DFT results

Compound; Symmetry; Case; Method; E_surf [J/m2]
HfAu₄Ga(100) surface; Cmmm; 9.8 Å thick; r2SCAN meta-GGA; 1.02
In₃Al₂N₂P₃(010) surface; Imm2; 7.7 Å thick; HSE06 hybrid DFT; 0.92